Simulation summary

With HSE06, we obtain for N on O's site next to interstitial H in α-quartz SiO2 (P3221) (charge +1, spin 1/2, about C1 symmetry, nucleus: O with 2 Si at 1.58 to 1.62 Å, 2.77 Å from the atom with the most spin) a principal ¹⁷O hyperfine value (smallest in size) of 3.81 MHz, a principal ¹⁷O hyperfine value (middle in size) of 3.87 MHz, a principal ¹⁷O hyperfine value (largest in size) of -8.20 MHz and a core-polarization part of the isotropic ¹⁷O hyperfine coupling of 3.11 MHz.
Calculations on the point defect Au$_{\mathrm{Hf}}$ in m-hafnia (charge -2, spin 1/2, about C1 symmetry, nucleus: O with 2 Hf at 1.98 to 2.10 Å and 1 Au at 2.06 Å, 2.06 Å from the atom with the most spin) with HSE06 yield a principal ¹⁷O hyperfine value (smallest in size) of -44.9 MHz, a principal ¹⁷O hyperfine value (middle in size) of -45.1 MHz, a principal ¹⁷O hyperfine value (largest in size) of -91.4 MHz and a core-polarization part of the isotropic ¹⁷O hyperfine coupling of 12.2 MHz.